Simulation summary

a BaC4O4(100) slab in I4/mcm, No. 140 was studied in r²SCAN+rVV10, where its surface energy σ equals 0.44 J/m^2.

The (112) surface of K2N2Cl in C2/m was studied in r²SCAN+rVV10, where its surface energy σ equals 0.31 J/m^2.

a Cu3TaSe2S2(100) slab in Cmm2, No. 35 was studied in r²SCAN, where its surface energy σ equals 0.61 J/m^2.

The (100) surface of RbAg2AsS4 in I-42m was studied in r²SCAN, where its surface energy σ equals 0.18 J/m^2.

The (211) surface of Ga11S16 in P-4m2 was studied in r²SCAN, where its surface energy σ equals 0.28 J/m^2.

The (010) surface of NiV2O6 in P-1 was studied in r²SCAN, where its surface energy σ equals 0.54 J/m^2.

Within r²SCAN, a Sr2ZnN2(211) slab in I4/mmm, No. 139 is found to have a surface energy σ of 0.76 J/m^2.

Within r²SCAN, a Ca5Au2N4(100) slab in P4/ncc, No. 130 is found to have a surface energy σ of 0.83 J/m^2.

The (221) surface of Zr3Ge2 in P4/mbm was studied in r²SCAN, where its surface energy σ equals 1.85 J/m^2.

Within r²SCAN, a TaAl(110) slab in P4/mmm, No. 123 is found to have a surface energy σ of 2.24 J/m^2.

Within r²SCAN, a HfIn(101) slab in P4/mmm, No. 123 is found to have a surface energy σ of 1.33 J/m^2.

a CuMgInTe3(51-2) slab in Cm, No. 8 was studied in r²SCAN, where its surface energy σ equals 0.36 J/m^2.

a χ-Fe5C2(100) slab was studied in r²SCAN, where its surface energy σ equals 2.10 J/m^2.

an Ag6Cd(14-50) slab in R-3, No. 148 was studied in r²SCAN, where its surface energy σ equals 0.89 J/m^2.

Within r²SCAN, a HoTi2Ga4(112) slab in I4/mmm, No. 139 is found to have a surface energy σ of 1.47 J/m^2.

a Mg3TeSe2(100) slab in Cmc21, No. 36 was studied in r²SCAN+rVV10, where its surface energy σ equals 0.53 J/m^2.